{"formula": "initially bare Cu(111), then modified (added O: 1.5 per nm²)", "case": "recoil ejection of CuO from the surface, kick along the outward normal to the group CuO as a whole with ligands that it shared with its neighbours, which has 9 Cu-Cu and 2 O-Cu bonds to the surface and whose Cu lies 1.09 Å below the highest atom, 0.66 nm² cell at 0 K, one trajectory after a recoil of 7.744 eV", "xc": "r2SCAN molecular dynamics", "pull-back force on CuO at 129.76 fs [eV/Å]": 1.72, "pull-back force on CuO at 176.45 fs [eV/Å]": 0.39}